DFT results

[DFT-PBEsol] wolframite indium orthotantalate (P2/c), -0.5% equibiaxial strain in (001): hole mass (harmonic mean over directions) = 1.983 m_e, energy relative to the unstrained cell = 0.648 meV/atom, mean in-plane stress, positive in tension = -1.465 GPa